Crystal	Symmetry	Case	Theory	Remark	Result
α-cristobalite SiO2(101) precovered with 4.9 F/nm², with 1.8 O/nm² each then replaced by 2 F	-	1.63 nm² cell	r2SCAN+rVV10	from a provisional projection	mean F-Si ICOHP for added F bonded to 1 Si -9.11 eV; average F–Si ICOBI of added F atoms coordinated to 1 Si 0.67
a-InGaZnO (In:Ga:Zn = 2:1:1)	-	O atom (bonded to 3 In and 1 Ga at 1.86 to 2.44 Å), defect-free, quenched sample 3	LAK on r2SCAN geometries	such values missed their lab check; a learned potential made the glass	oxygen-17 quadrupolar coupling C_Q -2.05 MHz
Mn at the (11-21)[1-100] symmetric tilt grain boundary in hcp Ru	-	substituting for Ru, 1.19 solute atoms per nm²	r2SCAN meta-GGA	-	smallest distance between an manganese atom and any ruthenium atom 2.54 Å; Bader charge on the manganese solute 0.71 e; normal expansion relative to the clean grain boundary -0.01 Å; Mn solute magnetic moment 3.22 Bohr magnetons
InGaZnO4 (amorphous, quench rate = 270 K/ps)	-	Ga atom (bonded to 5 O; 3.82 Å from the defect) at interstitial H (charge -1; as H on metal; nearest metals Zn at 1.6 Å, In at 1.8 Å, Zn at 3.0 Å, Ga at 3.2 Å and In at 3.3 Å)	LAK on r2SCAN geometries	such values missed their lab check; a learned potential made the glass; usually not the lowest form at this charge; includes a lasting rearrangement of the glass	⁷¹Ga NMR quadrupolar coupling parameter C_Q -14.5 MHz
monoclinic hafnia	-	titanium interstitial defect	r2SCAN with HSE06 band edges	a lower state may be missing; an unsure finite-size correction	0–0 transition energy for hole capture starting from charge state +2 3.12 eV; Franck–Condon shift for hole capture at charge +2 0.85 eV; mean phonon energy of the q → q + 1 hole-capture transition with q = +2 62 meV; lower bound to the Huang-Rhys S factor for hole capture at a centre in charge state +2 13.7; crossing-point barrier for nonradiative multiphonon hole capture by the center in charge state +2 1.52 eV; PL band width W(300 K) for hole capture by the +2 state 0.59 eV
Pt2Ga	Pmma	r2SCAN structure, axes b < c < a	r2SCAN + SOC	-	G/A (ballistic) across (001) 0.0896 ×10¹⁵ S/m²; G/A (ballistic) across (100) 0.105 ×10¹⁵ S/m²; G/A (ballistic) across (010) 0.135 ×10¹⁵ S/m²; G/A (ballistic) across (110) 0.135 ×10¹⁵ S/m²; G/A (ballistic) across (101) 0.0957 ×10¹⁵ S/m²; G/A (ballistic) across (011) 0.128 ×10¹⁵ S/m²
otherwise unpassivated Si(001)-(2×1)	-	reaction CH2CH(CH3)2* → H* + CH2C(CH3)2(g) (β-hydride elimination; the group's β H atom goes to a surface Si atom that is two bonds from its site) at the two atoms of one dimer (Si-CH2CH(CH3)2 and Si-H), 2.36 nm² cell	rev-vdW-DF2//r2SCAN+rVV10	not checked against measurements; a state with two lone dangling bonds may have a lower, spin-polarized form	ΔE_rxn (separated products) 1.82 eV; energy of reaction to the adsorbed products (desorption not included) 0.81 eV; energy required to desorb the gaseous product 1.00 eV
clean Mo(110)	-	C atom (bonded to H and 2 O, and to Mo of the surface) of intact adsorbed HCOOH, coverage 0.89 per nm²	r2SCAN ΔSCF on r2SCAN+rVV10 geometries	not checked against measurements	ΔEB(C 1s) with Φ of the adsorbate-free surface added, referenced to the C site bonded to H and 2 O in gaseous HCOOH -4.93 eV; initial-state part of the C 1s shift (relative to C bonded to H and 2 O in gaseous HCOOH, after adding the adsorbate-free surface's work function) -0.62 eV; final-state (screening) part of the C 1s shift (relative to C bonded to H and 2 O in gaseous HCOOH, after adding the adsorbate-free surface's work function) -4.31 eV
the reaction BCl2* → BCl* + Cl* on Rh(211)	-	-	optB88-vdW//rev-vdW-DF2	not checked against measurements	reaction energy for separately adsorbed reactants and products -1.19 eV